Task: estimate the HSE06-D3(BJ)//r2SCAN+rVV10 result for the etch step (*O)SiF3 + HF(g) → *OH + SiF4(g) (HF breaking the last Si-O back bond; once the site has reacted with 3 HF) on bare α-quartz SiO2(0001) reconstructed into surface Si–O–Si bridges (1.44 nm² supercell) (remark: not checked against measurements).
Answer: energy of adsorption before reaction (negative = favourable) -0.21 eV, E_rxn (non-interacting products minus non-interacting reactants) -0.12 eV, energy of reaction for the most favourable site examined, with reactants and products at infinite separation -0.22 eV, relative energy of the adsorbed product state (separated reactants = 0) -0.42 eV and desorption energy of the gas-phase product 0.30 eV